First-principles data

BaIn2O4 (I41/amd)
functional: DFT-HSE06
bulk modulus K: 123 GPa

ZrTiSi2 (P21/m)
functional: PET-OMat-S (machine-learned potential)
bulk modulus K: 141 GPa

LuGe$_2$NbO$_8$ (I$\bar{4}$, tetragonal)
functional: DFT-PBEsol
bulk modulus K: 211 GPa

SrMgOTe (P63mc)
functional: DFT-HSE06
bulk modulus K: 47 GPa

Ti2CuPd5 (I4/mmm)
functional: EAM (force field)
bulk modulus K: 136 GPa

TiMo$_3$Si$_2$ (Fmm2, orthorhombic)
functional: DFT-PBEsol
bulk modulus K: 229 GPa

V$_2$MoAu (P4/mmm, tetragonal)
functional: PET-OMAD-S (machine-learned potential)
bulk modulus K: 201 GPa

HfZr$_2$Ni (P4/mmm, tetragonal)
functional: DFT-PBEsol
bulk modulus K: 124 GPa

HfCu$_6$Ga (P4/mmm, tetragonal)
functional: DFT-PBEsol
bulk modulus K: 146 GPa

ZrCuAg (P4/nmm, tetragonal)
functional: EAM (force field)
bulk modulus K: 89 GPa

Hf2TaZr3N6 (R32)
functional: SevenNet-l3i5 (machine-learned potential)
bulk modulus K: 275 GPa

Rh$_4$As$_4$SO$_3$ (Cm, monoclinic)
functional: DFT-PBEsol
bulk modulus K: 155 GPa